* amorphous In-Ga-Zn-O (In:Ga:Zn = 3:2:1), O atom (of a hydroxyl; neighbours Ga at 1.98 Å (which has 4 O), In at 2.17 Å (6 O); H at 0.978 Å; 0.98 Å from the defect) at interstitial H (charge -1; as a hydroxyl; nearest metals Ga at 2.4 Å, In at 2.5 Å, In at 2.8 Å, In at 3.0 Å and In at 3.6 Å): r2SCAN ΔSCF (remark: a learned potential made the glass; it may ionize in a larger cell; metals trap two of the electrons, and in HSE06 such forms are almost never as stable as charge +1; without the cell's charged background, about 0.2 eV higher per unit of positive charge) core-level O 1s binding-energy shift (relative to its element's mean in the defect-free film) 2.04 eV
* TiN(001)/monoclinic HfO2(010)/TiN(001) capacitor with excess oxygen (3.7 atoms/nm²), O atom (bonded to 3 Hf at 2.01 to 2.15 Å; 2.7 Å from the defect's centre; 4.3 Å into the monoclinic HfO2(010) from the electrode's outer plane) at N on O's site (2.1 Å into the monoclinic HfO2(010) from the electrode's outer plane) in a stack: PBEsol ΔSCF on r2SCAN geometries (remark: atoms' shifts narrowly missed their lab check; one small model of the interface) core-level O 1s binding-energy shift (relative to the same atom without the defect) -0.16 eV, initial-state part of the O 1s shift (relative to the same atom without the defect) -0.08 eV, final-state (screening) part of the O 1s shift (relative to the same atom without the defect) -0.08 eV
* Si(001) with an overlayer of SiO2 (model 3), O atom (bonded to 2 Si at 1.59 to 1.70 Å with an angle of 151°; 3.8 Å from the defect's centre; 0.2 Å into the Si from the interface) at a Si vacancy (charge +1; spin moment 1 μB; 3.4 Å into the Si from the interface) in a stack: HSE06 ΔSCF (remark: atoms' shifts narrowly missed their lab check; one small model of the interface; the mean of any spin-split line; atoms move off their sites; the defect has rebonded away from its first site) core-level O 1s binding-energy shift (relative to the same atom without the defect) 1.23 eV
* amorphous SiO2 on amorphous InGaZnO4, O atom (bonded to 2 Ga at 1.81 to 1.85 Å and 2 Zn at 2.18 to 2.27 Å; 3.3 Å from the defect's centre; 3.5 Å into the amorphous InGaZnO4 from the interface) at an O vacancy with added Cl (charge +1; 2.5 Å into the amorphous InGaZnO4 from the interface) in a stack: HSE06 ΔSCF (remark: atoms' shifts narrowly missed their lab check; one small model of the interface; includes a wider rearrangement of the stack) core-level O 1s binding-energy shift (relative to the mean line inside the amorphous InGaZnO4 without the defect) 0.62 eV